{"formula": "Li2NaP", "sg": "R3m, rhombohedral", "xc": "SG4", "remark": "doubtful", "hole mass (harmonic mean over directions) [m_e]": 0.344}
{"formula": "Sn6AsP5", "sg": "Cm", "xc": "SCAN+rVV10", "hole mass (harmonic mean over directions) [m_e]": 0.203, "energy of mixing from SnP and SnAs in the C2/m structure [meV/atom]": 1.44}
{"formula": "Cd5MgS3Se3", "sg": "P3m1, trigonal", "xc": "DFT-PBEsol", "hole mass (harmonic mean over directions) [m_e]": 0.284, "shear modulus (Hill average) [GPa]": 15.97, "Young's modulus (Hill average) [GPa]": 43.68, "elastic constant C11 [GPa]": 77.84, "elastic constant C12 [GPa]": 46.81}
{"formula": "S2Se4SnZr2", "sg": "P3m1, trigonal", "xc": "rVV10", "remark": "doubtful: the gap is so narrow that the bands may be inverted", "hole mass (harmonic mean over directions) [m_e]": 0.281}
{"formula": "AlBiO6Zn2", "sg": "R3, rhombohedral", "xc": "DFT-PBEsol", "remark": "doubtful", "hole mass (harmonic mean over directions) [m_e]": 2.218}
{"formula": "Mg3CdZn2Se6", "sg": "P1", "xc": "DFT-r2SCAN", "hole mass (harmonic mean over directions) [m_e]": 0.412, "highest zone-centre vibration of the computed cell [cm⁻¹]": 298.0, "energy of mixing from Mg2ZnSe3 and Cd2ZnSe3 in the Cc structure [meV/atom]": 0.224}
{"formula": "MgLi2SnSSe3", "sg": "Cm", "xc": "DFT-PBEsol", "remark": "doubtful", "hole mass (harmonic mean over directions) [m_e]": 0.564}
{"formula": "Cl4La4SeTe3", "sg": "Fmm2, orthorhombic", "xc": "r2SCAN+D3(BJ)", "hole mass (harmonic mean over directions) [m_e]": 0.462, "highest zone-centre vibration of the computed cell [cm⁻¹]": 211.9}